Calculated properties

Within RPBE, grain boundary diffusion of Mg along the Σ7 (321)[1̄11] symmetric tilt boundary in fcc Al (remark: the same calculation in r2SCAN missed its lab check) is found to have a migration barrier of the pair of substitutional Mg and a vacancy on Al sites (along [-111]) of 0.87 eV and a migration barrier of the pair of substitutional Mg and a vacancy on Al sites (along [1-45]) of 0.87 eV.